InCdPd10 (space group C2/m) by PBEsol (remark: doubtful: it relaxed to a cell whose proportions differ from the given one's by over 8%) => longitudinal sound speed in the polycrystalline material 4.670 km/s, transverse elastic wave velocity in the polycrystal 2.185 km/s, θD^el 295.8 K
Sc4PAsBi2 (space group P2/m), +3.6% shear strain between [010] and [001] by r2SCAN+SOC => density of states within about 0.2 eV of the Fermi energy 0.254 states/eV per atom, energy relative to the unstrained structure 4.501 meV/atom, tangential stress 1.726 GPa
WC-type zirconium monotelluride by WC (remark: without LO-TO splitting) => highest Γ-point phonon frequency 203 cm-1
AuFeSr2O6 (space group R-3) by PBEsol (remark: not the ground state) => magnetic moment per atom 0.36 μB per atom
Zn6Ru (space group Fm-3m) by TM => density of states within about 0.2 eV of the Fermi energy 0.412 states/eV per atom
HfCu5Al4 (space group P4/mmm) by SevenNet-0 (machine-learned potential) (remark: doubtful: it relaxed to a cell whose proportions differ from the given one's by over 8%) => cell volume per atom 14.1 Å³/atom
CoIrRuTa (space group Pmmm) by SCAN+rVV10 => density of states within about 0.2 eV of the Fermi energy 0.732 states/eV per atom, mean Fermi speed 4.224 10⁵ m/s
Gd2Cu2GeSn (space group P-6m2) by HSE06 (remark: without LO-TO splitting) => highest Γ-point phonon frequency 223 cm-1
B4N2AsP (space group Pm), at 4.5 GPa by AM05 => density of states within about 0.2 eV of the Fermi energy 0.045 states/eV per atom
AlSc2Cu3O6 (space group C2/m) by LDA (remark: doubtful) => hole effective mass (harmonic mean over directions) 2.724 mₑ
Cs2NaTaSe4 (space group I-42m) by r2SCAN => formation energy -1.30 eV atom⁻¹
ordered Cd0.5Zn0.5Se (space group P-4m2), -1% biaxial strain in the (001) plane by PBEsol on HSE06 bands with spin–orbit coupling => mean mobility of electrons over crystal directions at room temperature 731.7 cm²/Vs, mean mobility of electrons parallel to the strained plane at room temperature 731.1 cm²/Vs, electron mobility perpendicular to the strained plane at room temperature 732.9 cm²/Vs, hole mobility at room temperature averaged over x, y and z 77.72 cm²/Vs, mean in-plane hole mobility at room temperature (plane of strain) 88.44 cm²/Vs, out-of-plane hole mobility at room temperature (normal to the strain plane) 56.27 cm²/Vs